| Formula | Space group | System | Theory | d<sub>min</sub>(Y–S), q = +1 [Å] | Y off-site displacement, q = +1 [Å] |
|---|---|---|---|---|---|
| Ge4SeS3 | P-1 | Y on Ge's site, an ordered alloy, on the 2i site with 3 S neighbours at a mean 2.44 Å | r2SCAN+rVV10 | 2.75 | 0.48 |